First-principles data

Compound, Space group, Case, Theory, Surface formation energy [J/m²]
TaWMo3, Cm, "(010) surface, 6.7 Å film", PET-OMAD-S (machine-learned potential), 3.1